Calculated properties

The (100) facet of intermetallic Zr2Pd2Au (Cmcm, #63) (terminated by a half-occupied layer of Au over Zr) was studied in DFT-r2SCAN, where its direction-averaged surface stress (tensile positive) equals 1.8 N/m.